[G0W0@ωB97X-D3(BJ)//ωB97X-D3(BJ)] gaseous Sn(SH)4, name: tetrakis(sulfanyl)tin: binding energy of occupied level 1 (counted from the highest, with levels of like energy grouped) = 10.0 eV